DFT results

## CoIrPt2Si2 (P-4m2)
HSE12 results
N(E) within ~0.4 eV of EF: 0.324 states/eV per atom

## CuAuO2 (I4122), nickel-on-gold substitution (Ni_Au), 1 out of 8
HSE06 results
N(E) within ~0.4 eV of EF: 0.342 states/eV per atom

## Nb3Mo2 (I4/mmm), manganese-on-molybdenum substitution (Mn_Mo), 1 out of 10
r2SCAN+SOC results
N(E) within ~0.4 eV of EF: 0.747 states/eV per atom

## Nb4Mo8IrRh3 (Cm)
PBEsol results
N(E) within ~0.4 eV of EF: 1.089 states/eV per atom
frequency of the highest optical mode at Γ in the computed cell: 301.2 1/cm
ΔE_mix vs. Ama2 NbMo2Ir and Ama2 NbMo2Rh: -0.615 meV per atom

## PtTe (R-3m), zinc-on-platinum substitution (Zn_Pt), 1 out of 14
r2SCAN+rVV10 results
N(E) within ~0.4 eV of EF: 0.436 states/eV per atom

## Ba4ZnIn2 (I4/mmm), lead-on-indium substitution (Pb_In), 1 out of 8
r²SCAN results
N(E) within ~0.4 eV of EF: 0.861 states/eV per atom

## Sr3Cd4La (P4/mmm)
r²SCAN results
N(E) within ~0.4 eV of EF: 0.770 states/eV per atom

## Y4As3Sb (Cmmm)
HSE06 results
N(E) within ~0.4 eV of EF: 0.079 states/eV per atom

## Ba2Pd4GaSb3 (P-4m2), neutral barium vacancy (V_Ba), 30 atoms/cell
BEEF-vdW results
N(E) within ~0.4 eV of EF: 0.555 states/eV per atom

## LaPt2Zn2 (I4/mmm), cadmium-on-zinc substitution (Cd_Zn), 1 out of 10
HSE06 results
N(E) within ~0.4 eV of EF: 0.372 states/eV per atom

## Hf4Zr3Ti (Pmn21), sodium-on-zirconium substitution (Na_Zr) (site 1 of 2), 1 out of 12
r2SCAN-L results
N(E) within ~0.4 eV of EF: 1.030 states/eV per atom

## Ni (R-3m), neutral H interstitial, 27-atom cell
PBEsol results
remark: doubtful: it relaxed to a cell whose proportions differ from the given one's by over 8%
N(E) within ~0.4 eV of EF: 1.525 states/eV per atom
spin polarisation of the electronic states near the Fermi level: -66.69 %
total spin magnetic moment of the cell: 16.51 μ_B
largest local spin magnetic moment μ_spin: 0.668 μ_B